Computed values

compound & symmetry & case & method & remark & top optical phonon [cm-1] & measured \\
\hline
Li$_{2}$GeSe$_{3}$ & Imm2, orthorhombic & +2% equibiaxial strain in (001) & DFT-LDA & without LO-TO splitting & 384 & - \\
CdGa2SiN4 & I-42m & at 10 GPa & PET-MAD-S 1.6 (machine-learned potential) & without LO-TO splitting & 871 & - \\
KTaO3 & Pm-3m & - & DFT (PBEsol) & without LO-TO splitting & 536 & highest zone-centre phonon = 838 cm⁻¹ (cubic perovskite, 232 K, infrared reflectance) \\
Hf$_{2}$TiTe$_{6}$ & P-3m1, trigonal & +2% biaxial strain in (0001), no Poisson relaxation & rVV10 & without LO-TO splitting & 217 & - \\
Hf$_{4}$NiAl & I422, tetragonal & - & DFT (PBEsol) & without LO-TO splitting & 352 & - \\
K$_{2}$GeH$_{6}$ & Fm-3m, cubic & in the K$_{2}$SiH$_{6}$ lattice & MACE-MPA-0 (machine-learned potential) & without LO-TO splitting & 1568 & - \\
B1 ScS & - & uniaxially strained by -2.25% along [001] & HSE06 hybrid DFT & without LO-TO splitting & 377 & - \\
Au$_{2}$NiGa & P4/mmm, tetragonal & - & PET-OMat-S (machine-learned potential) & without LO-TO splitting & 182 & - \\